At the r2SCAN+rVV10 level, GeSb4S7(1 0 3) surface [P21/m] (S-terminated, with S, a half-occupied layer of Ge2S2, Sb, Sb, S, Sb and S beneath) shows a S surface-atom displacement along the outward normal, referenced to the slab center of -0.20 Å.

According to r2SCAN+rVV10, HgCu2SiTe2Se2(1 0 0) surface [C2] (terminated by a half-occupied layer of Cu, with Te beneath) has a Cu surface-atom displacement along the outward normal, referenced to the slab center of -1.23 Å.